DFT results

| crystal | system | functional | remark | core-level Zr 3d5/2 binding-energy shift (relative to the substrate's own line) [eV] |
|---|---|---|---|---|
| hydroxylated monoclinic ZrO2(-111), with 4.5 bridging OH per nm² | surface Zr atom (bonded to 6 O, and to N of the adsorbate; 1.8 Å below the adsorbate-free surface's top heavy atom) beside intact adsorbed aniline, coverage 0.75 per nm² | PBEsol ΔSCF on r²SCAN+rVV10 geometries | its lab check passed, but had no case like this; a bond of the surface opens; less sure for a transition metal in a compound | -0.03 |